Computed values

* methylated amorphous SiO$_{2}$ with 2.8 × 10¹⁴ Si-CH$_{3}$/cm² and 1.4 × 10¹⁴ OH/cm² (SiOCH model), bis(ethylcyclopentadienyl)ruthenium adsorbed on a full inhibitor layer of 1,3-diisopropylimidazol-2-ylidene (bound by IiPr + H* → C9H17N2*; 0.7 per nm²), 1.45 nm² surface unit cell: transition-state theory on rev-vdW-DF2//r2SCAN+rVV10 (remark: not checked against measurements; one patch of a glass that a learned potential made; the slab may have a lower form; with estimated vibrations) Arrhenius activation energy of molecular desorption (250 °C) 0.68 eV, log10 of the rate constant of molecular desorption in s⁻¹ (150 °C) 10.2, log10 of the rate constant of molecular desorption in s⁻¹ (250 °C) 11.7, log10 of the rate constant of molecular desorption in s⁻¹ (350 °C) 12.8
* amorphous Si$_{3}$N$_{4}$ surface with 4.3 NH$_{2}$ nm⁻² and 4.3 NH nm⁻², HfCl4 adsorbed on a full inhibitor layer of butylamine (bound by BuNH2 → C4H11N*; 1.7 per nm²), 1.16 nm² surface unit cell: transition-state theory on HSE06-D3(BJ)//r2SCAN+rVV10 (remark: not checked against measurements; one patch of a glass that a learned potential made; the slab has a lower form; with estimated vibrations) Arrhenius activation energy of molecular desorption (250 °C) 2.59 eV, log10 of the rate constant of molecular desorption in s⁻¹ (150 °C) -12.1, log10 of the rate constant of molecular desorption in s⁻¹ (250 °C) -6.2, log10 of the rate constant of molecular desorption in s⁻¹ (350 °C) -2.2